First-principles data

With GGA-PBEsol, we obtain for Co at the coincidence interface between Cu(111) and bcc Ta(110) (one solute atom per 0.78 nm², with Ta strained 3.1% and -2.7% to fit a 14:10 surface-cell match at 10.2° rotation) (remark: the same calculation in r2SCAN missed its lab check; an idealized interface, with no sites tried inside the Ta; the conductor would break within itself first) a Rice-Wang change in the work of separation per solute atom (negative if embrittling) (solute on the Ta fracture surface) of 0.19 eV. Calculations on a free pair of neutral sulfur and copper atoms (collision treated classically, repulsive wall only, lowest state found, as a function of relative translational energy) with scalar-relativistic PBE0 (remark: not checked against measurements) yield a momentum-transfer cross section (at 100 eV) of 2.92 Å², a momentum-transfer cross section (at 300 eV) of 1.77 Å², a momentum-transfer cross section (at 1000 eV) of 0.938 Å² and a momentum-transfer cross section (at 3000 eV) of 0.442 Å².